compound & case & theory & remark & reaction energy at infinite separation of the adsorbed species [eV] \\
\hline
reaction HCOOH* → CHOH* + O* on Ir(211) precovered with 1.6 hfac per nm² & 1.82 nm² cell, hfac: hexafluoroacetylacetonate & RPBE//rev-vdW-DF2 & not checked against measurements & -0.20 \\